Computed values

DFT-PBEsol predicts that vanadium incorporated on the Mo sublattice (site 2 of 2) in δ3-molybdenum mononitride (sublattice concentration 1/16) has a substitution energy of -1.23 eV.
DFT-r2SCAN gives Br incorporated on the Se sublattice (site 1 of 2) in Mg₂SSe in R3m, No. 160 (sublattice concentration 1/8) a substitution energy of 2.16 eV.